When Fe2CoNiB4 (Pm) (1/1 superlattice) is calculated with r2SCAN (remark: doubtful: it includes the strain energy of another functional's geometry), the heat of formation is -0.24 eV atom⁻¹.
When a 2D slab of BiSbSe3 (untwisted bilayer, Se over a subsurface Se site of the other layer) is calculated with HSE06+D3(BJ), the computed VBM–CBM gap is 0.69 eV.
We ran PBE on TiWO4 (Cmmm) (1 + 1 superlattice) and found that its ρ_calc is 7.379 g/cm³, its average distance from each atom to its closest neighbor is 1.991 Å, its lattice constant a is 6.685 Å, its cell length b is 6.925 Å, its c-axis lattice parameter is 2.875 Å and its Ti–neighbour distance averaged over the 6 closest atoms is 1.998 Å.
When SiGeTeS3 (P2) (2 + 2 superlattice) is calculated with PET-MAD-S 1.6+D3(BJ) (machine-learned potential), the volume is 25.4 Å³/atom.
When InGaAsBi (Pmm2) is calculated with PET-MAD-S 1.6 (machine-learned potential), the Hill-averaged shear modulus G_H is 24.27 GPa, the Hill Young's modulus E_H is 62.06 GPa and the maximum zone-centre vibrational frequency of the computational cell is 216.6 cm^-1.
When a 2D slab of SbGaSe2Te (bilayer, 0° twist, Se atop Se) is calculated with PBE+D3(BJ), the lattice constant a is 3.928 Å, the average distance from each atom to its closest neighbor is 2.763 Å, the height difference Δz between the highest and lowest atoms is 16.08 Å and the centre-to-centre interlayer spacing is 9.457 Å.
We ran PW91+SOC on CsSnBrICl (P4/mmm) (2/2 superlattice) (remark: doubtful: it includes the strain energy of another functional's geometry) and found that its heat of formation is -1.25 eV atom⁻¹.
When Ti2CuRuNi2Al2 (P4mm) (2/2 superlattice) is calculated with PET-OMat-S (machine-learned potential), the heat of formation is -0.50 eV atom⁻¹.
We ran PBEsol on Mg3AsP (P3m1) (1/1 superlattice) and found that its heat of formation is -0.62 eV atom⁻¹.
When AgAuTl2O4 (P-6m2) is calculated with SevenNet-0 (machine-learned potential), the elastic tensor component C44 is 6.30 GPa and the maximum zone-centre vibrational frequency of the computational cell is 572.3 cm^-1.
We ran LDA on BaCaZrNbO6 (Amm2) (2/2 superlattice) (remark: doubtful: it includes the strain energy of another functional's geometry) and found that its heat of formation is -3.38 eV atom⁻¹.
We ran PBEsol on MnPtPdNi (Pmmm) and found that its DOS near E_F (about ±0.4 eV) is 0.936 states/eV per atom, its degree of spin polarisation around E_F is 12.76 % and its maximum site-projected spin moment is 3.493 Bohr magnetons.